Computed values

| formula | space group | case | functional | remark | static dielectric constant | expt. |
|---|---|---|---|---|---|---|
| BaMg2SeS2 | Immm | +3% uniaxial strain along [001], other dimensions held | DFT (r2SCAN) | - | 15.4 | - |
| InAl2N3 | Cc | - | DFT-PBEsol | - | 10.0 | - |
| K2Bi2O5 | P1 | - | DFT (r2SCAN) | - | 10.7 | - |
| β-Ga2O3 | C2/m | - | DFT (r2SCAN) | - | 10.9 | static permittivity 10.2 (β, 297 K, at 5 to 500 kHz) |
| Cd2Zn2S3Se | Amm2 | - | DFT (r2SCAN) | - | 9.3 | - |
| Li2GaBS4 | I-4 | - | DFT (r2SCAN) | - | 7.5 | - |
| BaZrO3 | I4/mcm | +4.5% shear strain between [110] and [001] | DFT-PBEsol | - | 53.5 | unstrained BaZrO3 (cubic perovskite, Pm-3m): static permittivity 43 |
| BaSr3Sn4O12 | P4/mmm | - | DFT (r2SCAN) | - | 33.4 | - |
| RbK2NaCl4 | P2/m | - | DFT-PBEsol | - | 7.6 | - |
| InGaAlP3 | P3m1 | - | DFT-PBEsol | doubtful | 12.4 | - |
| CdZnSSe | Pmm2 | - | DFT (r2SCAN) | - | 9.5 | - |
| RbCuCl2 | C2/m | - | DFT (r2SCAN) | - | 3.2 | - |
| Mg2Si2PSbAs2 | C2 | +1.5% biaxial strain in the (001) plane | DFT-PBEsol | doubtful | 13.4 | - |
| wolframite-type MgWO4 | P2/c | - | DFT (r2SCAN) | - | 13.3 | static permittivity 18 (298 K, component eps11, 5-500 kHz) |
| Sr4ZrPb3O12 | P-1 | -0.8% biaxial strain in the (010) plane | DFT-PBEsol | - | 23.5 | - |
| K4HClBr2 | P2/m | ε_biax = +0.75% in the (001) plane | DFT-PBEsol | - | 7.3 | - |
| ordered SrBr1.75Cl0.25 | Pm | - | DFT-PBEsol | - | 6.4 | - |
| monoclinic AlNbO4 | C2/m | -2% biaxial strain in the (001) plane | DFT-PBEsol | - | 11.9 | unstrained AlNbO4 (C2/m): static permittivity 12 (ceramic, at microwave frequency) |
| KAuS2 | Pmmm | - | DFT-PBEsol | doubtful | 10.0 | - |
| MgSnO3 | C2/m | - | DFT (r2SCAN) | - | 11.6 | MgSnO3 (phase not stated): static permittivity 33 (ceramic, 293 K, at 1 MHz) |
| tetragonal rutile SnO2 | - | - | DFT-PBEsol | doubtful | 12.5 | static permittivity 14 (cassiterite, natural mineral grains) |
| rhombohedral KNbO3 | - | (11-20) biaxial strain, ε_∥ = +2%, ε_⊥ = 0 | DFT-PBEsol | - | 28.2 | unstrained KNbO3 (Amm2): static permittivity 700 (293 K, approximate value) |
| Ba3Mg3AsP2H3 | R3 | - | DFT (r2SCAN) | - | 14.2 | - |
| Mg2LiCuV2O8 | Amm2 | - | DFT-PBEsol | - | 10.2 | - |